crystal; case; theory; remark; result
reaction AlH(Cp)* → Al(Cp)* + H* on Al/Cu-terminated θ-CuAl2(101); -; r2SCAN+rVV10//rev-vdW-DF2; "the same calculation in rev-vdW-DF2 missed its lab check; no saddle, as the path falls straight to the products"; forward barrier on the proposed reaction coordinate, measured from the adsorbed reactant 0.04 eV
the reaction Al(Me-amd)(C2H5)2* → Al(Me-amd)(C2H5)* + C2H5* on Al/Cu-terminated η2-CuAl(001) (axes b < c < a); Me-amd: N,N'-dimethylacetamidinate; rev-vdW-DF2; "this method missed its lab check; no saddle was found on the path"; "forward barrier on the proposed reaction coordinate, measured from the adsorbed reactant 0.29 eV; apparent activation energy along the proposed path, relative to the reactant in the gas phase -1.59 eV"
cyclo[C(CH3)(NCH3)N(CH3)SiH]* → cyclo[C(CH3)(NCH3)N(CH3)Si]* + H* on Ni(111); -; rev-vdW-DF2; "this method missed its lab check; no saddle was found on the path"; forward barrier on the proposed reaction coordinate, measured from the adsorbed reactant 0.00 eV
the reaction Al(MeCp)(CH3)2* → Al(MeCp)(CH3)* + CH3* on Al-terminated D023-ZrAl3(110); -; RPBE//rev-vdW-DF2; no saddle was found on the path; "forward barrier on the proposed reaction coordinate, measured from the adsorbed reactant 0.00 eV; apparent activation energy along the proposed path, relative to the reactant in the gas phase -0.15 eV"
SiH3SiHSiH3(ads) → SiH3SiH(ads) + SiH3(ads) on mixed-terminated (Si/Ti) Ti5Si3(0001); -; rev-vdW-DF2; "this method missed its lab check; the program warned about an electronic state; the barrier may be far too high, as the top wasn't joined to the reactant; no saddle, as the path falls straight to the products"; forward barrier on the proposed reaction coordinate, measured from the adsorbed reactant 0.39 eV
the reaction SiHCH3* → SiCH3* + H* on Mo/Si-terminated tetragonal MoSi2(110); -; optB88-vdW//rev-vdW-DF2; "the same calculation in rev-vdW-DF2 missed its lab check; no saddle was found on the path; the top lies below the separated reactants or products"; forward barrier on the proposed reaction coordinate, measured from the adsorbed reactant 0.05 eV
O3* → O2* + O* on Rh(211) at a MeCp precoverage of 1.7 nm⁻²; 1.78 nm² cell; rev-vdW-DF2; "this method missed its lab check on clean surfaces' barriers; an adsorbed state may be short-lived; it may split as it lands; the layer has a lower arrangement that the search missed; no saddle was found on the path"; forward barrier on the proposed reaction coordinate, measured from the adsorbed reactant 0.09 eV
reaction AlH3(N(CH3)3)* → AlH3* + N(CH3)3* on Al-terminated RuAl(100) precovered with 5.6 Cl per nm²; 1.07 nm² cell; r2SCAN+rVV10//rev-vdW-DF2; "the same calculation in rev-vdW-DF2 missed its lab check on clean surfaces' barriers; the search may have missed a lower arrangement of the layer; no saddle, and the path may rise further"; "forward barrier on the proposed reaction coordinate, measured from the adsorbed reactant 1.47 eV; apparent activation energy along the proposed path, relative to the reactant in the gas phase -2.07 eV"
the reaction AlH(CH3)2* → AlH(CH3)* + CH3* on Al/Rh-terminated RhAl(110) precovered with 5.9 Cl per nm²; 1.01 nm² cell; RPBE//rev-vdW-DF2; "a bond is so stretched that an adsorbate may be little more than its pieces; the layer rearranges into a higher form than its reference, and a lower one may exist; it may split as it lands; no saddle, and the path may rise further"; forward barrier on the proposed reaction coordinate, measured from the adsorbed reactant 0.41 eV
the reaction Ti(CH3)2Cp2* → Ti(CH3)Cp2* + CH3* on Si-terminated C54-TiSi2(111) precovered with 8.8 Cl per nm²; 1.82 nm² cell; optB88-vdW//rev-vdW-DF2; "the same calculation in rev-vdW-DF2 missed its lab check on clean surfaces' barriers; the surface itself rearranges; the layer rearranges into a lower form than its reference; the barrier may be far too high, as the path may not begin at the reactant's lowest pose; counts from the reactant's rearranged layer; the top may be too high, as its layer is in a higher form than the reactant's; may include a further rebuilding of the surface; no saddle, and the path may rise further"; forward barrier on the proposed reaction coordinate, measured from the adsorbed reactant 0.83 eV
Co(CH2CHCH)* → Co* + CH2CHCH* on the Co/Si-terminated CoSi2(110) surface; -; RPBE//rev-vdW-DF2; "the barrier may be far too high, as the top wasn't joined to the reactant; no saddle, as the path falls straight to the products"; forward barrier on the proposed reaction coordinate, measured from the adsorbed reactant 0.26 eV
AlCl3* dissociation to AlCl2* and Cl* on the Al/Co-terminated CoAl(110) surface with 17.6 preadsorbed Co atoms per nm²; 0.91 nm² cell; r2SCAN+rVV10//rev-vdW-DF2; "the same calculation in rev-vdW-DF2 missed its lab check on clean surfaces' barriers; the energy of spin polarization is rev-vdW-DF2's; an adsorbed state may be short-lived; it may split as it lands; no saddle was found on the path; the slab's lower magnetic state isn't used; further bonds break past the saddle"; forward barrier on the proposed reaction coordinate, measured from the adsorbed reactant 0.18 eV
reaction Hf(MeCp)2(NH3)* → Hf(MeCp)2* + NH3* on Hf/N-terminated HfN(100); -; optB88-vdW//rev-vdW-DF2; "the same calculation in rev-vdW-DF2 missed its lab check; no saddle, as the path falls straight to the products"; forward barrier on the proposed reaction coordinate, measured from the adsorbed reactant 0.09 eV
elementary step SiH3CH3* → SiH2CH3* + H* on the Si termination of TaSi2(10-12) at 6.5 nm⁻² I precoverage; 1.53 nm² cell; rev-vdW-DF2; "this method missed its lab check on clean surfaces' barriers; the surface itself rearranges; an adsorbed state may be short-lived; the barrier may be far too high, as the path may not begin at the reactant's lowest pose; the layer rearranges into a higher form than its reference, and a lower one may exist; the search may have missed a lower arrangement of the layer; the barrier may be far too high, as the top wasn't joined to the reactant; getting through the layer probably has a higher barrier; no saddle, as the path falls straight to the products"; forward barrier on the proposed reaction coordinate, measured from the adsorbed reactant 1.15 eV